awaruite (FeNi3); MS1; density of states N(E) averaged over approximately EF ± 0.4 eV: 0.650 states/eV per atom; spin polarisation near the Fermi level: -61.65 %; max. atomic spin moment ms: 3.088 Bohr magnetons; vs lab value: ordered moment = 2.97 μB (Cu3Au type, for Fe, ordered, neutron diffraction)
IrGe4 in #152, ruthenium substitutional on iridium, 1-in-6 replacement; r²SCAN+SOC; density of states N(E) averaged over approximately EF ± 0.4 eV: 0.235 states/eV per atom
GaRhMg2 in #194, aluminum substitutional on gallium, 1-in-8 replacement; GAM; density of states N(E) averaged over approximately EF ± 0.4 eV: 0.496 states/eV per atom
(001)-oriented CoIr surface in #141, slab thickness = 3.7 Å; DFT (r2SCAN); density of states N(E) averaged over approximately EF ± 0.2 eV: 1.071 states/eV per atom; spin polarisation near the Fermi level: 0.47 %; max. atomic spin moment ms: 2.023 Bohr magnetons
Sc4AsSb2Bi in #10; DFT (PBEsol); density of states N(E) averaged over approximately EF ± 0.4 eV: 0.223 states/eV per atom
CrMg2SrN4 in #31, sulfur substitutional on nitrogen (site 1 of 3), 1-in-16 replacement; MACE-MPA-0 (machine-learned potential); substitution energy E_sub: -0.38 eV
Al2CuSe4 in #121; DFT (PBEsol); density of states N(E) averaged over approximately EF ± 0.4 eV: 0.472 states/eV per atom
SnPt2S4Se2 in P3m1, Ge substituting for Sn, 1 in 4; r²SCAN+D3(BJ); substitution energy E_sub: 0.75 eV
(101)-oriented Au3Y2Ca surface in #123, slab thickness = 10.1 Å; WC (remark: doubtful: it includes the strain energy of another functional's geometry); E_surf: 1.22 J m-2
Sn4AuPt2, thin film exposing the (0001) face, ~9 Å thick, indexed on the ordered crystal's axes, outermost Sn replaced by Si; hybrid DFT (HSE06); calculated energy band gap: 0.00 eV
(100)-oriented AlIn2As2Sb surface in #119, slab thickness = 10.8 Å; HISS+SOC; E_vac − E_CBM: 3.99 eV
Ni2GaSi in P4/mmm, Co substituting for Ni, 1 in 16; DFT (PBEsol); density of states N(E) averaged over approximately EF ± 0.4 eV: 0.304 states/eV per atom
(010)-oriented InLa2 surface in #62, slab thickness = 5.5 Å; DFT (PBEsol); density of states N(E) averaged over approximately EF ± 0.2 eV: 1.478 states/eV per atom
Mo2VS4 in #2, tungsten substitutional on molybdenum, 1-in-8 replacement; EV93; total magnetization of the cell: 0.033 Bohr magnetons
(11-20)-oriented GaAuZr surface in #187, slab thickness = 8.7 Å; HISS; density of states N(E) averaged over approximately EF ± 0.2 eV: 0.385 states/eV per atom
AuTa2 in #2; HSE12s; calculated energy band gap: 0.00 eV